Simulation summary

Formula & Space group & Case & Method & Remark & Result \\
\hline
trigonal TiMoSe2Te2 & #156 & neutral antisite Se on the Te sublattice (SeTe) (next to 3 Mo), periodic cell with 24 atoms & DFT (r2SCAN) & - & DOS within ~0.4 eV of E_F 0.294 states/eV per atom \\
tetragonal YSe (yttrium monoselenide) & #139 & substitutional I impurity at the Se site (ISe), -2.4% (001) epitaxial strain, dopant fraction 1/16 & DFT-LDA & - & DOS within ~0.4 eV of E_F 0.475 states/eV per atom \\
rhombohedral B2CTe & #160 & - & DFT (r2SCAN) & - & DOS within ~0.4 eV of E_F 0.202 states/eV per atom \\
B2 MgTl & - & - & DFT (PBE) & - & DOS within ~0.4 eV of E_F 0.418 states/eV per atom \\
hexagonal Nb4C3N & #187 & substitutional W impurity at the Nb site (WNb) (next to 6 C), x_W = 8.33% & DFT (r2SCAN) & - & DOS within ~0.4 eV of E_F 0.575 states/eV per atom \\
tetragonal Hf2AgCd & #99 & neutral interstitial Cd (Cd_i), 32-atom simulation cell, -1.5% equibiaxial strain parallel to (001) & DFT (PBE) & - & DOS within ~0.4 eV of E_F 0.495 states/eV per atom \\
hexagonal Ba3N & #193 & substitutional Sr impurity at the Ba site (SrBa), 1 out of 18 & DFT (PBE) & - & DOS within ~0.4 eV of E_F 0.862 states/eV per atom \\
orthorhombic Ir2NbVO8 & #47 & - & DFT-LDA & - & DOS within ~0.4 eV of E_F 0.437 states/eV per atom; spin polarization near the Fermi level 23.88 %; maximum site-projected spin moment 0.738 μB \\
hexagonal Nb2SSe3 & #187 & neutral antisite S on the Se sublattice (SSe) (site 1 of 3), periodic cell with 36 atoms & PBE+D3(BJ) & doubtful & DOS within ~0.4 eV of E_F 0.714 states/eV per atom \\
rhombohedral PbCdTe2 & #166 & - & DFT (PBE) & doubtful: the average over energy may be far from the value at the Fermi level itself, and can even change the other way & DOS within ~0.4 eV of E_F 0.146 states/eV per atom \\
monoclinic PbGe5 & #12 & - & PBE+D3 & - & DOS within ~0.4 eV of E_F 0.183 states/eV per atom; shear modulus (VRH average) 29.30 GPa; Hill Young's modulus E_H 72.40 GPa \\
tetragonal Ti4AlSi3 & #139 & substitutional Ta impurity at the Ti site (TaTi), x_Ta = 6.25% & DFT (PBE) & - & DOS within ~0.4 eV of E_F 0.624 states/eV per atom \\
orthorhombic LiMg14Sn & #38 & neutral Mg vacancy (VMg) (site 6 of 7), periodic cell with 32 atoms & DFT (r2SCAN) & - & DOS within ~0.4 eV of E_F 0.362 states/eV per atom \\
orthorhombic VCuO4 & #74 & substitutional Cr impurity at the vanadium site (Cr_V), x_Cr = 25% & rev-vdW-DF2 & - & DOS within ~0.4 eV of E_F 0.347 states/eV per atom; spin polarization near the Fermi level 8.63 %; total spin magnetic moment of the cell 0.877 μB; maximum site-projected spin moment 0.205 μB \\
orthorhombic AuAg12In3 & #47 & substitutional Cd impurity at the Ag site (CdAg) (site 5 of 5), x_Cd = 4.17% & DFT (PBEsol) & - & DOS within ~0.4 eV of E_F 0.282 states/eV per atom \\
orthorhombic PtSi & Pnma & (010) surface, 5.4 Å film & optB88-vdW & - & DOS within ~0.4 eV of E_F 0.423 states/eV per atom \\
zincblende gallium bismuthide & #216 & substitutional Sn impurity at the Bi site (SnBi), 1 out of 16 & AM05 & - & DOS within ~0.4 eV of E_F 0.188 states/eV per atom \\
Ti5NiBSi2 & Amm2 & - & DFT (PBEsol) & - & DOS within ~0.4 eV of E_F 0.921 states/eV per atom \\
orthorhombic Al4N3P & #38 & neutral interstitial N (N_i), periodic cell with 32 atoms & DFT (PBEsol) & - & DOS within ~0.4 eV of E_F 0.070 states/eV per atom \\
NbWSe4 & P-6m2 & V substituting for W, 1 in 4 & r²SCAN+D3(BJ) & doubtful & DOS within ~0.4 eV of E_F 0.499 states/eV per atom \\
monoclinic Ag (elemental silver) & #12 & neutral vacancy (VAg) (site 2 of 2), periodic cell with 27 atoms & SCC-DFTB (tight binding) & - & DOS within ~0.4 eV of E_F 0.330 states/eV per atom \\
Si4CGe3 & R3m & neutral Ge vacancy (site 2 of 3), 32-atom cell & DFT (PBEsol) & - & DOS within ~0.4 eV of E_F 0.211 states/eV per atom \\
monoclinic TiPtSe2Te2 & #6 & substitutional Bi impurity at the Te site (BiTe) (next to 1 Pt and 2 Ti), 1 out of 8 & DFT-LDA & - & DOS within ~0.4 eV of E_F 0.339 states/eV per atom \\
silver subfluoride (Ag2F) & P-3m1 & Na substituting for Ag, 5.56% Na & DFT (r2SCAN) & doubtful: the k-mesh, or the interpolation on it, may be too coarse & DOS within ~0.4 eV of E_F 0.106 states/eV per atom \\
CeAsS & P4/nmm & - & DFT (r2SCAN) & - & DOS within ~0.4 eV of E_F 1.280 states/eV per atom; spin polarization near the Fermi level 81.83 %; maximum site-projected spin moment 0.714 μB \\
C15 TiCo2 & Fd-3m & Zr substituting for Ti, 12.5% Zr & DFT (PBEsol) & - & DOS within ~0.4 eV of E_F 1.372 states/eV per atom \\
tetragonal Zr4CN3 & #123 & neutral Zr vacancy (VZr) (site 3 of 3), 32-atom simulation cell, +2.4% equibiaxial strain parallel to (001) & DFT (PBE) & - & DOS within ~0.4 eV of E_F 0.263 states/eV per atom \\
tetragonal WGeSi & #107 & substitutional Al impurity at the Ge site (AlGe), x_Al = 11.1% & DFT (PBEsol) & doubtful: the average over energy may be far from the value at the Fermi level itself, and can even change the other way & DOS within ~0.4 eV of E_F 0.208 states/eV per atom \\
monoclinic NbMoGe2Si2 & #6 & substitutional In impurity at the Ge site (InGe) (next to 1 Ge, 4 Mo, 1 Nb and 4 Si), x_In = 25% & rSCAN & - & DOS within ~0.4 eV of E_F 0.463 states/eV per atom \\
trigonal Ti2MoWFe8 & #156 & - & optB88-vdW & doubtful & DOS within ~0.4 eV of E_F 1.366 states/eV per atom; spin polarization near the Fermi level 0.98 %; maximum site-projected spin moment 0.647 μB \\
Ti3HfCN3 & P4/mmm & neutral Ti-on-Hf antisite, 32-atom cell & DFT (PBE) & - & DOS within ~0.4 eV of E_F 0.390 states/eV per atom \\
LaTe3 (lanthanum tritelluride) & - & neutral Te vacancy (VTe) (4-fold site) in a sheet, periodic cell with 32 atoms & rev-vdW-DF2 & - & DOS within ~0.4 eV of E_F 0.532 states/eV per atom \\